DFT results

U3MnSb5 [P63/mcm, No. 193] by r2SCAN meta-GGA → product of resistivity and electron mean free path along the least favourable axis 61.1 ×10⁻¹⁶ Ω m², current spin polarisation P -67 %
Rh3Sn [P63/mmc, No. 194] by r2SCAN meta-GGA → nearest-neighbour Rh–Rh distance 2.73 Å, minimum Rh–Sn interatomic distance 2.78 Å
MgAg6In [Amm2, No. 38] by r2SCAN meta-GGA → L* 92, CIELAB a* (+ red, − green) 2, CIELAB b* 4, C* 4
C8H6ClNO [P21/c, No. 14] by r²SCAN+rVV10 → valence-band separation Ev1 − Ev2 0.00 eV
Ni9Ge2Si [P4/mmm, No. 123] by r2SCAN meta-GGA → 11 component of the elastic stiffness tensor in Voigt notation 325 GPa, 12 component of the elastic stiffness tensor in Voigt notation 172 GPa, 13 component of the elastic stiffness tensor in Voigt notation 172 GPa, 33 component of the elastic stiffness tensor in Voigt notation 323 GPa, 44 component of the elastic stiffness tensor in Voigt notation 128 GPa, 66 component of the elastic stiffness tensor in Voigt notation 129 GPa
Pd2Ag5 [C2/c] by r2SCAN meta-GGA → Bader volume averaged over Pd sites 17.0 Å3, Bader volume averaged over Ag sites 16.3 Å3
VRuPd [Cmc21, No. 36] by r2SCAN meta-GGA → unscreened plasma frequency 4.53 eV, RMS Fermi velocity 4.08 ×10⁵ m/s, resistivity–mean free path product (ρλ) 10.5 ×10⁻¹⁶ Ω m², minimum plasma frequency 3.43 eV, largest principal value of ωp 5.10 eV, resistivity × MFP along the best axis 8.35 ×10⁻¹⁶ Ω m²
CaAgBiTe3 [P21/m, No. 11] by r²SCAN+rVV10 → electron effective mass m* 0.32 mₑ